Computed values

PBEsol ΔSCF on r2SCAN geometries run on sinoite (N2OSi2), vacancy–C complex (V_O–C_N), charge +1, atom: N with 3 Si at 1.65 to 1.77 Å, 2.7 Å from the defect (remark: such values missed their lab check) finished: N 1s binding energy shift with respect to the pristine bulk = 1.48 eV
DFT (LDA) run on rutile-structured TiO2, (100) film strained 50% of the way to the lattice of SnO2, space group Pnn2, the ideal rutile cell's axes (remark: not checked against measurements; undoped rutile TiO2 comes out much too soft) finished: mean polar off-centring of titanium along the a axis = 0.000 Å, site-averaged Ti polar displacement δb = 0.000 Å, average Ti polar off-centering along c = 0.155 Å